Computed values

InCsH4 [F-43m, no. 216]
functional: HSE06
minimum optical phonon frequency ω_min at the Γ point (imaginary modes negative): -131.3 cm⁻¹

T′-PdLa2O4 [I4/mmm, no. 139]
functional: PET-OMat-S (machine-learned potential)
minimum optical phonon frequency ω_min at the Γ point (imaginary modes negative): -92.43 cm⁻¹

In2Sn2Te5 [Cm, no. 8]
functional: r2SCAN
minimum optical phonon frequency ω_min at the Γ point (imaginary modes negative): -29.75 cm⁻¹

Zr2WNi [P4/mmm]
functional: SevenNet-l3i5 (machine-learned potential)
minimum optical phonon frequency ω_min at the Γ point (imaginary modes negative): 89.24 cm⁻¹

K4H2O2BrCl [Pm, no. 6]
functional: PBEsol
minimum optical phonon frequency ω_min at the Γ point (imaginary modes negative): 51.42 cm⁻¹
direction-averaged optical dielectric constant: 2.502
directionally averaged long-wavelength refractive index: 1.582

Nb2Li2Se3S [P3m1, no. 156], +3% uniaxial strain along [11-20]
functional: PBEsol
minimum optical phonon frequency ω_min at the Γ point (imaginary modes negative): 48.03 cm⁻¹

GaNa2LuS4 [I-4, no. 82]
functional: HSE06
minimum optical phonon frequency ω_min at the Γ point (imaginary modes negative): 86.55 cm⁻¹

RhSrSi [P4/nmm, no. 129]
functional: PET-OMat-S (machine-learned potential)
minimum optical phonon frequency ω_min at the Γ point (imaginary modes negative): 92.24 cm⁻¹